Computed values

O diffusing outward at the Co(0001) surface in the ferromagnetic state, O coverage 4.2 nm⁻² (2 per cell), least strongly bound atom, lowest-energy site at depth 2.15–4.3 Å → lowest-energy subsurface site at depth ≤ 2.15 Å, others stay on the surface / r2SCAN+rVV10 + harmonic transition-state theory on rescaled rev-vdW-DF2 geometries and vibrations (remark: not checked against measurements; a lower route may have been missed) / log₁₀ rate constant (s⁻¹) at 200 °C: -3.1 / log₁₀ rate constant (s⁻¹) at 300 °C: -0.3 / log₁₀ rate constant (s⁻¹) at 400 °C: 1.6
outward O diffusion at the C49-TiSi2(021) surface with Si termination, axes a < c < b, the most weakly bound atom of an adsorbed layer of 4.9 O atoms/nm² (4 per cell), with the others left on the surface, from its most stable site 2.37 to 4.73 Å deep to that up to 2.37 Å deep / BEEF-vdW + harmonic transition-state theory on rescaled rev-vdW-DF2 geometries and vibrations (remark: not checked against measurements; the real surface would probably be partly covered by its own adatoms) / log₁₀ rate constant (s⁻¹) at 200 °C: 6.9 / log₁₀ rate constant (s⁻¹) at 300 °C: 8.0 / log₁₀ rate constant (s⁻¹) at 400 °C: 8.7
B diffusing outward at the Ni-terminated δ-phase Ni2Si(100) surface, lattice parameters b < a < c, 1.9 B atoms per nm², most stable site 2.15–4.3 Å deep → most stable site 0–2.15 Å deep / RPBE + harmonic transition-state theory on rescaled rev-vdW-DF2 geometries and vibrations (remark: not checked against measurements; a host atom moved far off its site; metastable, as a structure with a displaced host atom lies lower; a whole plane shifted sideways, so it may depend on the slab's size) / log₁₀ rate constant (s⁻¹) at 200 °C: 8.7 / log₁₀ rate constant (s⁻¹) at 300 °C: 9.5 / log₁₀ rate constant (s⁻¹) at 400 °C: 10.0
amorphous SiBCN containing 8 atomic percent hydrogen (modeled as Si28B24N54C8H10), reaction B-N + CH3OH → B-OCH3 + H-N of one molecule with one B-N bond, cleaving one typical 1.51 Å bond, attacked B center with 2 N and 1 C ligands, leaving N linked to 1 B and 2 Si, angles to the bond at the leaving atom 124° and 140° / transition-state theory on r2SCAN+rVV10 (remark: not checked against measurements; the glass is a bond-switching model; this glass's gap and easiest reactions may be those of defects; may be several orders of magnitude too high; the attacked bond doesn't fully break; no tunnelling or back reaction) / log10 of the rate constant in s⁻¹ from the pre-reaction complex at 25 °C: -33.1 / common logarithm of the rate per bond in s⁻¹ at sorption equilibrium with 1 bar of gas at 25 °C: -33.1
inward hopping of S at the Ti (0001) facet, 1.9 S/nm², most stable site at depth ≤ 2.15 Å → most stable site at 2.15–4.3 Å depth / rev-vdW-DF2 + harmonic transition-state theory (remark: not checked against measurements; magnetic, but relaxed without spin) / log₁₀ rate constant (s⁻¹) at 200 °C: -1.4 / log₁₀ rate constant (s⁻¹) at 300 °C: 1.1 / log₁₀ rate constant (s⁻¹) at 400 °C: 2.8
inward diffusion of H at the Al-terminated θ-CuAl2(001) surface, 1.4 H atoms/nm², from its most stable site up to 2.15 Å deep to that 2.15 to 5 Å deep, no tunneling / BEEF-vdW + harmonic transition-state theory on rescaled rev-vdW-DF2 geometries and vibrations (remark: not checked against measurements) / log₁₀ rate constant (s⁻¹) at 200 °C: 10.8 / log₁₀ rate constant (s⁻¹) at 300 °C: 11.3 / log₁₀ rate constant (s⁻¹) at 400 °C: 11.6
inward hopping of N at the Rh (100) facet, weakest-bound of 3 N adatoms per supercell (5.2 atoms/nm²), from its preferred subsurface site in the top 2.15 Å to its preferred site 2.15 to 4.3 Å below the surface, others still adsorbed / r2SCAN+rVV10 + harmonic transition-state theory on rescaled rev-vdW-DF2 geometries and vibrations (remark: not checked against measurements) / log₁₀ rate constant (s⁻¹) at 200 °C: -8.0 / log₁₀ rate constant (s⁻¹) at 300 °C: -4.3 / log₁₀ rate constant (s⁻¹) at 400 °C: -1.7
SiOₓ glass (x = 1.75, simulated as Si40O70), reaction Si-Si + HBr → Si-Br + H-Si of one molecule with one Si-Si bond, one bond selected for low TS energy, r = 2.37 Å, CN(attacked Si) = 3 O + 1 Si, CN(leaving Si) = 3 O + 1 Si, angles to the bond at the leaving atom 107°, 110° and 112° / transition-state theory on r2SCAN+rVV10 (remark: not checked against measurements; the glass is a bond-switching model; other bonds change too; may be several orders of magnitude too high; no tunnelling or back reaction) / log10 of the rate constant in s⁻¹ from the pre-reaction complex at 25 °C: -5.3 / common logarithm of the rate per bond in s⁻¹ at sorption equilibrium with 1 bar of gas at 25 °C: -10.4
non-crystalline La2Si2O7, reaction La-O + NH3 → La-NH2 + H-O of one molecule with one La-O bond, single typical site, bond length 2.68 Å, first shell of target La: 7 O, of leaving O: 1 Si and 3 La, angles to the bond at O: 88°, 102°, 105° / transition-state theory on r2SCAN+rVV10 (remark: not checked against measurements; a learned potential made the glass; other bonds change too; the search is unsure in glasses with a metal; rough, as the saddle's unstable mode wasn't resolved; a higher saddle may lie on the way; no tunnelling or back reaction) / log10 of the rate constant in s⁻¹ from the pre-reaction complex at 400 °C: 7.3 / log10 of the rate constant in s⁻¹ from the pre-reaction complex at 900 °C: 9.7
amorphous Ta2O5, reaction Ta-O + CH3OH → Ta-OCH3 + H-O of one molecule with one Ta-O bond, at one 1.9 Å bond picked for a low transition state, with the attacked Ta bonded to 6 O, and the leaving O to 2 Ta at an angle of 130° to the bond / transition-state theory on r2SCAN+rVV10 (remark: not checked against measurements; a learned potential made the glass; other bonds change too; the search is unsure in glasses with a metal; the attacked bond doesn't fully break; no tunnelling or back reaction) / log10 of the rate constant in s⁻¹ from the pre-reaction complex at 400 °C: 10.9 / common logarithm of the rate per bond in s⁻¹ at sorption equilibrium with 1 bar of gas at 400 °C: 2.6 / log10 of the rate constant in s⁻¹ from the pre-reaction complex at 900 °C: 11.9 / common logarithm of the rate per bond in s⁻¹ at sorption equilibrium with 1 bar of gas at 900 °C: 2.9
outward B diffusion at Cu(110), boron at 1.8 atoms per nm², moving from its lowest energy minimum at depths of 2.15 to 4.3 Å to its lowest at depths up to 2.15 Å / RPBE + harmonic transition-state theory on rescaled rev-vdW-DF2 geometries and vibrations (remark: not checked against measurements) / log₁₀ rate constant (s⁻¹) at 200 °C: 8.4 / log₁₀ rate constant (s⁻¹) at 300 °C: 9.3 / log₁₀ rate constant (s⁻¹) at 400 °C: 9.9
P penetration into IrAl(110) (Al/Ir termination), 2.0 P/nm², surface → subsurface (2.15–4.3 Å), most stable sites / RPBE + harmonic transition-state theory on rescaled rev-vdW-DF2 geometries and vibrations (remark: not checked against measurements; a whole plane shifted sideways, so it may depend on the slab's size; a lower route may have been missed; rough, as the saddle is mainly a motion of other atoms; the saddle leads to a state with a displaced host atom) / log₁₀ rate constant (s⁻¹) at 200 °C: -50.9 / log₁₀ rate constant (s⁻¹) at 300 °C: -39.8 / log₁₀ rate constant (s⁻¹) at 400 °C: -32.0
amorphous SiOCN containing 11 atomic percent hydrogen (modeled as Si40O40N18C10H14), reaction Si-N + HBr → Si-Br + H-N of one molecule with one Si-N bond, bond length 1.75 Å, site chosen for a low transition state and low product, attacked atom Si (2 O, 2 N), leaving atom N (3 Si, at 125° and 126° to the bond) / transition-state theory on r2SCAN+rVV10 (remark: not checked against measurements; the glass is a bond-switching model; may be several orders of magnitude too high; the highest of 2 saddles; rough, as the saddle's unstable mode wasn't resolved; no tunnelling or back reaction) / log10 of the rate constant in s⁻¹ from the pre-reaction complex at 25 °C: -5.0 / common logarithm of the rate per bond in s⁻¹ at sorption equilibrium with 1 bar of gas at 25 °C: -5.0
outward diffusion of H at the Ru(10-10) surface, the most weakly bound atom of an adsorbed layer of 10.1 H atoms/nm² (7 per cell), with the others left on the surface, from its most stable site up to 2.15 Å deep to that on the surface, no tunneling / r2SCAN+rVV10 + harmonic transition-state theory on rescaled rev-vdW-DF2 geometries and vibrations (remark: not checked against measurements) / log₁₀ rate constant (s⁻¹) at 200 °C: 11.1 / log₁₀ rate constant (s⁻¹) at 300 °C: 11.4 / log₁₀ rate constant (s⁻¹) at 400 °C: 11.7
inward diffusion of H at the Al-terminated NiAl(100) surface, the most weakly bound atom of an adsorbed layer of 10.6 H atoms/nm² (7 per cell), with the others left on the surface, from its most stable site on the surface to that up to 2.15 Å deep, no tunneling / rev-vdW-DF2 + harmonic transition-state theory (remark: not checked against measurements) / log₁₀ rate constant (s⁻¹) at 200 °C: 5.1 / log₁₀ rate constant (s⁻¹) at 300 °C: 6.4 / log₁₀ rate constant (s⁻¹) at 400 °C: 7.3
H ingress at the Si-terminated (021) face of ZrSi2, axes c < a < b, the most weakly bound atom of an adsorbed layer of 9.8 H atoms/nm² (6 per cell), with the others left on the surface, from its most stable site up to 2.58 Å deep to that 2.58 to 5.16 Å deep, no tunneling / r2SCAN+rVV10 + harmonic transition-state theory on rescaled rev-vdW-DF2 geometries and vibrations (remark: not checked against measurements) / log₁₀ rate constant (s⁻¹) at 200 °C: 9.2 / log₁₀ rate constant (s⁻¹) at 300 °C: 9.9 / log₁₀ rate constant (s⁻¹) at 400 °C: 10.4
non-crystalline LaAlO3, reaction Al-O + H2 → Al-H + H-O of one molecule with one Al-O bond, one typical bond, r(Al–O) = 1.78 Å, CN(attacked Al) = 4 O, CN(leaving O) = 2 Al + 1 La, θ at O = 114°, 122° relative to the bond / transition-state theory on r2SCAN+rVV10 (remark: not checked against measurements; a learned potential made the glass; other bonds change too; may be several orders of magnitude too high; the search is unsure in glasses with a metal; includes the molecule's move from another atom, where it may react more easily; no tunnelling or back reaction) / log10 of the rate constant in s⁻¹ from the pre-reaction complex at 25 °C: -21.8
O diffusion from a deeper to a shallower site at Si/Ti-terminated Ti5Si3(0001), oxygen at 2.1 atoms per nm², moving from its lowest energy minimum at depths of 2.15 to 4.3 Å to its lowest at depths up to 2.15 Å / BEEF-vdW + harmonic transition-state theory on rescaled rev-vdW-DF2 geometries and vibrations (remark: not checked against measurements) / log₁₀ rate constant (s⁻¹) at 200 °C: -15.5 / log₁₀ rate constant (s⁻¹) at 300 °C: -10.6 / log₁₀ rate constant (s⁻¹) at 400 °C: -7.1
silicon-rich hydrogenated amorphous silicon nitride (SiN:H) with 13% H (modelled as Si52N56H16), reaction Si-Si + NH3 → Si-NH2 + H-Si of one molecule with one Si-Si bond, at one 2.6 Å bond picked for a low transition state, with the attacked Si bonded to 2 N and 2 Si, and the leaving Si to 1 N and 3 Si at angles of 109°, 112° and 126° to the bond / transition-state theory on r2SCAN+rVV10 (remark: not checked against measurements; the glass is a bond-switching model; may be several orders of magnitude too high; a higher saddle may lie on the way; no tunnelling or back reaction) / log10 of the rate constant in s⁻¹ from the pre-reaction complex at 25 °C: -2.9 / common logarithm of the rate per bond in s⁻¹ at sorption equilibrium with 1 bar of gas at 25 °C: -3.0
non-crystalline Hf2Si2O5N2, reaction Si-O + H2 → Si-H + H-O of one molecule with one Si-O bond, site selected as typical, Si–O distance 1.63 Å, first shell of 1 O and 3 N for the attacked Si and 2 Si for the leaving O, Si–O–Si = 132° / transition-state theory on r2SCAN+rVV10 (remark: not checked against measurements; a learned potential made the glass; the search is unsure in glasses with a metal; the highest of 2 saddles; rough, as the saddle's unstable mode wasn't resolved; the attacked bond doesn't fully break; a higher saddle may lie on the way; the search may have missed a lower form; no tunnelling or back reaction) / log10 of the rate constant in s⁻¹ from the pre-reaction complex at 400 °C: -8.0 / common logarithm of the rate per bond in s⁻¹ at sorption equilibrium with 1 bar of gas at 400 °C: -12.4 / log10 of the rate constant in s⁻¹ from the pre-reaction complex at 900 °C: 0.3 / common logarithm of the rate per bond in s⁻¹ at sorption equilibrium with 1 bar of gas at 900 °C: -4.5
porous organosilicate glass (SiCOH) with two methyl groups to three Si (modelled as Si27C18O45H54), reaction Si-CH3 + HBr → Si-Br + CH4 of one molecule with one Si-CH3 bond, at one 1.84 Å bond picked for a low product, with the attacked Si bonded to 3 O and 1 C, and the leaving C to 3 H and 1 Si at angles of 110°, 111° and 111° to the bond / transition-state theory on r2SCAN+rVV10 (remark: not checked against measurements; the glass is a bond-switching model; may be several orders of magnitude too high; no tunnelling or back reaction) / log10 of the rate constant in s⁻¹ from the pre-reaction complex at 25 °C: -17.4 / common logarithm of the rate per bond in s⁻¹ at sorption equilibrium with 1 bar of gas at 25 °C: -20.7
outward diffusion of H at the Mo/Si-terminated tetragonal MoSi2(110) surface, 1.9 H atoms/nm², from its most stable site up to 2.15 Å deep to that on the surface, no tunneling / BEEF-vdW + harmonic transition-state theory on rescaled rev-vdW-DF2 geometries and vibrations (remark: not checked against measurements) / log₁₀ rate constant (s⁻¹) at 200 °C: 11.1 / log₁₀ rate constant (s⁻¹) at 300 °C: 11.5 / log₁₀ rate constant (s⁻¹) at 400 °C: 11.7
non-crystalline Zr2Al2O7, reaction Al-O + H2 → Al-H + H-O of one molecule with one Al-O bond, for cleavage of one 1.81 Å bond chosen for its low final-state energy, with attack on Al bound to 5 O and the leaving O bridging 2 Al and 1 Zr at 104° and 136° to the cleaved bond / transition-state theory on r2SCAN+rVV10 (remark: not checked against measurements; a learned potential made the glass; may be several orders of magnitude too high; the search is unsure in glasses with a metal; the attacked bond doesn't fully break; no tunnelling or back reaction) / log10 of the rate constant in s⁻¹ from the pre-reaction complex at 25 °C: -0.1 / common logarithm of the rate per bond in s⁻¹ at sorption equilibrium with 1 bar of gas at 25 °C: -25.0
outward C diffusion at Mo(100), carbon at 1.3 atoms per nm², moving from its lowest energy minimum at depths of 2.15 to 4.3 Å to its lowest at depths up to 2.15 Å / RPBE + harmonic transition-state theory on rescaled rev-vdW-DF2 geometries and vibrations (remark: the same calculation in rev-vdW-DF2 missed its lab check) / log₁₀ rate constant (s⁻¹) at 200 °C: -1.8 / log₁₀ rate constant (s⁻¹) at 300 °C: 0.8 / log₁₀ rate constant (s⁻¹) at 400 °C: 2.6